First-principles data

transition-state theory on optB88-vdW//r2SCAN+rVV10 (no better than guessing on published processes) gives the initial uptake of Si2Cl6 after the inhibitor butanethiol (100 Pa; a full layer wherever it stays) on bare Cu(111) versus methylated amorphous SiO2 (a model of SiOCH), with 2.8 Si-CH3 and 1.4 OH per nm² (precursor at 10 Pa) (remark: r2SCAN+rVV10 missed its lab check on sticking probabilities; first steps on ideal surfaces, not a film's selectivity; one patch of a glass that a learned potential made; the slab may have a lower form; this approach missed its lab check on selectivity) a log10 uptake rate on Cu(111) minus log10 uptake rate on SiOCH at 250 °C of -13.3.